## clean c-TaN(100) with a distorted structure, As atom (bonded to 3 H, and to Ta of the surface) of intact adsorbed AsH3, coverage 0.65 × 10¹⁴ cm⁻²
r2SCAN+rVV10 results
remark: the thin slab distorts; the surface is metastable, as it has a lower form; at best metastable, as a reacted form is lower
bond distance R(As–H): 1.51 Å
adsorbate–substrate bond distance d(As–Ta): 2.71 Å
height z (z = 0 at the top heavy atom of the adsorbate-free surface): 2.1 Å